{"formula": "bare Ru(0001) surface", "case": "trimethylaluminium adsorbed on a full inhibitor layer of acetic acid (bound by AcOH → C2H3O2* + ½ H2; 7.6 per nm²), less one molecule per cell,, 1.57 nm² slab cell, gas phase at 10 Pa", "xc": "transition-state theory on rev-vdW-DF2//r²SCAN+rVV10", "remark": "not checked against measurements; the inhibitors move aside, over an unknown barrier; with estimated vibrations", "log10 of the equilibrium fractional coverage by the intact molecule at 250 °C, ignoring reactions": -8.6}
{"formula": "TiN(111) + 1 ML O (next-layer N sites) + 1/3 ML H (on O)", "case": "(cyclopentadienyl)tris(dimethylamido)hafnium adsorbed, 0.93 nm² slab cell, gas phase at 10 Pa", "xc": "transition-state theory on rev-vdW-DF2//r²SCAN+rVV10", "remark": "not checked against measurements; crowded by its periodic images", "log10 of the equilibrium fractional coverage by the intact molecule at 250 °C, ignoring reactions": -5.7}
{"formula": "amorphous SiO2 with 4.1 OH per nm²", "case": "MoO2Cl2 adsorbed on a full inhibitor layer of benzotriazole (bound by benzotriazole + OH* → C6H4N3* + H2O; 2.1 per nm²), 1.45 nm² cell, gas at 10 Pa", "xc": "transition-state theory on rev-vdW-DF2//r²SCAN+rVV10", "remark": "not checked against measurements; one patch of a glass that a learned potential made; the slab has a lower form; with estimated vibrations", "log10 of the equilibrium fractional coverage by the intact molecule at 400 °C, ignoring reactions": -6.2}
{"formula": "bare W(110) surface", "case": "pentanenitrile adsorbed, 1.13 nm² slab cell, gas phase at 10 Pa", "xc": "transition-state theory on r²SCAN+rVV10", "log10 of the equilibrium fractional coverage by the intact molecule at 250 °C, ignoring reactions": 0.0}
{"formula": "bare Mo(110) surface", "case": "MoO2Br2 adsorbed on a full inhibitor layer of acetylacetone (enol) (bound by Hacac → C5H7O2* + ½ H2; 3.3 per nm²), less one molecule per cell,, 1.54 nm² slab cell, gas phase at 10 Pa", "xc": "transition-state theory on rev-vdW-DF2//r²SCAN+rVV10", "remark": "not checked against measurements; with estimated vibrations", "log10 of the equilibrium fractional coverage by the intact molecule at 400 °C, ignoring reactions": 0.0}
{"formula": "amorphous HfO2 with 6.7 OH per nm²", "case": "HfCl4 adsorbed on a full inhibitor layer of bis(dimethylamino)dimethylsilane (bound by SiMe2(NMe2)2 + H* → SiC4H12N* + C2H7N; 1.7 per nm²), 1.19 nm² cell, gas at 10 Pa", "xc": "transition-state theory on rev-vdW-DF2//r²SCAN+rVV10", "remark": "not checked against measurements; one patch of a glass that a learned potential made; with estimated vibrations", "log10 of the equilibrium fractional coverage by the intact molecule at 250 °C, ignoring reactions": 0.0}
{"formula": "hydroxylated m-ZrO₂(1̄11) with 4.5 × 10¹⁴ bridging OH/cm²", "case": "MoO2Br2 adsorbed, 1.33 nm² slab cell, gas phase at 10 Pa", "xc": "transition-state theory on optB88-vdW//r²SCAN+rVV10", "remark": "not checked against measurements; includes a rearrangement of the surface; the adsorbed molecule has a nearly broken bond", "log10 of the equilibrium fractional coverage by the intact molecule at 250 °C, ignoring reactions": 0.0}
{"formula": "Cu₂O(100) model of the Cu native oxide, with 5.6 bridging OH sites per nm²", "case": "MoCl5 adsorbed on a full inhibitor layer of ethanol (bound by EtOH + OH* → C2H5O* + H2O; 5.6 per nm²), 1.43 nm² slab cell, gas phase at 10 Pa", "xc": "transition-state theory on HSE06-D3(BJ)//r²SCAN+rVV10", "remark": "not checked against measurements; its electronic state is in doubt; the adsorbed precursor is ionized, so this holds only at about one per cell; with estimated vibrations", "log10 of the equilibrium fractional coverage by the intact molecule at 400 °C, ignoring reactions": -7.5}
{"formula": "bare Pt(111) surface", "case": "MoO2Cl2 adsorbed on a full inhibitor layer of bis(dimethylamino)dimethylsilane (bound by SiMe2(NMe2)2 → SiC6H17N2* + ½ H2; 1.2 per nm²), less one molecule per cell,, 1.67 nm² slab cell, gas phase at 10 Pa", "xc": "transition-state theory on rev-vdW-DF2//r²SCAN+rVV10", "remark": "not checked against measurements; with estimated vibrations", "log10 of the equilibrium fractional coverage by the intact molecule at 400 °C, ignoring reactions": -5.6}
{"formula": "OH-terminated amorphous Al₂O₃ (7.2 OH nm⁻²)", "case": "bis(ethylbenzene)molybdenum adsorbed on a full inhibitor layer of (dimethylamino)trimethylsilane (bound by SiMe3(NMe2) + H* → SiC3H9* + C2H7N; 2.7 per nm²), 1.11 nm² slab cell, gas phase at 10 Pa", "xc": "transition-state theory on rev-vdW-DF2//r²SCAN+rVV10", "remark": "not checked against measurements; crowded by its periodic images; one patch of a glass that a learned potential made; the slab has a lower form; with estimated vibrations", "log10 of the equilibrium fractional coverage by the intact molecule at 250 °C, ignoring reactions": -8.1}
{"formula": "W native oxide, modeled as a-WO₃ with 4.1 OH/nm²", "case": "tetrakis(dimethylamido)hafnium adsorbed on a full inhibitor layer of acetic acid (bound by AcOH + OH* → C2H3O2* + H2O; 3.4 per nm²), less one molecule per cell,, 1.46 nm² slab cell, gas phase at 10 Pa", "xc": "transition-state theory on r²SCAN+rVV10", "remark": "not checked against measurements; one patch of a glass that a learned potential made; with estimated vibrations", "log10 of the equilibrium fractional coverage by the intact molecule at 250 °C, ignoring reactions": -3.8}
{"formula": "a-Si₃N₄ surface bearing 4.3 NH₂ groups and 4.3 NH groups per nm²", "case": "N,N-dimethylaniline adsorbed, 1.16 nm² slab cell, gas phase at 10 Pa", "xc": "transition-state theory on optB88-vdW//r²SCAN+rVV10", "remark": "not checked against measurements; one patch of a glass that a learned potential made; the reference surface relaxed to a lower form; the slab has a lower form", "log10 of the equilibrium fractional coverage by the intact molecule at 250 °C, ignoring reactions": -5.3}
{"formula": "a-Si₂N₂O with NH₂, OH and NH surface densities of 1.7, 3.4 and 3.4 nm⁻²", "case": "MoF6 adsorbed, 1.18 nm² slab cell, gas phase at 10 Pa", "xc": "transition-state theory on rev-vdW-DF2//r²SCAN+rVV10", "remark": "not checked against measurements; includes a surface proton's move; one patch of a glass that a learned potential made; the slab has a lower form", "log10 of the equilibrium fractional coverage by the intact molecule at 250 °C, ignoring reactions": -5.7}
{"formula": "bare Cu(111)", "case": "bis(ethylcyclopentadienyl)ruthenium adsorbed on a full inhibitor layer of benzenethiol (bound by PhSH → C6H5S* + ½ H2; 5.4 per nm²), 1.48 nm² cell, gas at 10 Pa", "xc": "transition-state theory on optB88-vdW//r²SCAN+rVV10", "remark": "not checked against measurements; with estimated vibrations", "log10 of the equilibrium fractional coverage by the intact molecule at 250 °C, ignoring reactions": -7.3}
{"formula": "Si(100)-(2×1) with H-Si-Si-H surface dimers (one H per dimer atom)", "case": "bis(ethylcyclopentadienyl)ruthenium adsorbed on a full inhibitor layer of butylphosphonic acid (bound by BuPO3H2 + H* → PC4H10O3* + H2; 5.1 per nm²), 1.18 nm² slab cell, gas phase at 10 Pa", "xc": "transition-state theory on optB88-vdW//r²SCAN+rVV10", "remark": "not checked against measurements; with estimated vibrations", "log10 of the equilibrium fractional coverage by the intact molecule at 250 °C, ignoring reactions": -7.1}
{"formula": "OH-terminated amorphous TiO₂ (4.1 OH nm⁻²)", "case": "HfI4 adsorbed, 1.46 nm² slab cell, gas phase at 10 Pa", "xc": "transition-state theory on optB88-vdW//r²SCAN+rVV10", "remark": "not checked against measurements; one patch of a glass that a learned potential made", "log10 of the equilibrium fractional coverage by the intact molecule at 250 °C, ignoring reactions": 0.0}